Computed values

compound  space group  functional  shear modulus G [GPa]  elastic modulus [GPa]  Poisson's ratio (μ)  mass density [g/cm^3]  bulk modulus under hydrostatic loading [GPa]  universal anisotropy index A^U
NaBC6H3F5  P21  r2SCAN+rVV10  5.8  15.7  0.35  1.96  15.9  1.4
Zn3GaAl12  P4/mmm  r²SCAN  34.6  91.7  0.33  3.88  87.9  0.00
SrY4Pd5  P4/mmm  r²SCAN  29.8  79.4  0.33  7.28  79.8  0.15
Sr2SnSe3  C2/c  r2SCAN+rVV10  25.4  63.8  0.26  4.96  43.9  1.7
Ni2In-type FeNiGe  -  r²SCAN  52.2  142  0.36  8.54  170  1.1
ordered Mg0.5Zn0.5Rh  P4/mmm  r²SCAN  74.1  193  0.30  8.82  159  0.46
Sc5RuZn4  P4/mmm  r²SCAN  55.1  138  0.25  5.40  92.5  0.45
AgZnNiF6  C2/c  r2SCAN+U  25.7  69.5  0.35  5.08  73.5  0.72